DFT results

* scandium palladium antimonide (Sc₃Pd₁₂Sb) (No. 123), neutral Sc on the Pd site (site 4 of 5), 32-atom supercell: r2SCAN+D3(BJ)-ATM density of states within about 0.4 eV of the Fermi level 0.310 states/eV per atom
* intermetallic Fe₉Al₂In₁₀ (No. 5): HSE03 density of states within about 0.4 eV of the Fermi level 0.268 states/eV per atom, spin polarisation near the Fermi level -9.65 %, largest spin moment on one atom 2.960 μB
* TaNb2W8 (C2/m): r²SCAN density of states within about 0.4 eV of the Fermi level 0.413 states/eV per atom
* CuSn2Sb3 (Cc), Bi substituting for Sn (site 2 of 2), 1 in 12: GGA-PBEsol density of states within about 0.4 eV of the Fermi level 0.226 states/eV per atom
* tin germanide (SnGe₄) (No. 12): HISS (remark: doubtful) density of states within about 0.4 eV of the Fermi level 0.063 states/eV per atom
* Hf12TiAl3 (P4/mmm), neutral Hf interstitial, 32-atom cell: GGA-PBEsol density of states within about 0.4 eV of the Fermi level 0.933 states/eV per atom
* Au13Cu3 (Amm2), Pt substituting for Au (site 4 of 7), 1 in 26: r²SCAN density of states within about 0.4 eV of the Fermi level 0.270 states/eV per atom
* intermetallic Y₃Rh₂AuIn₃ (No. 189), Cd substitutional on In, 5.56% Cd-doped: HISS density of states within about 0.4 eV of the Fermi level 0.499 states/eV per atom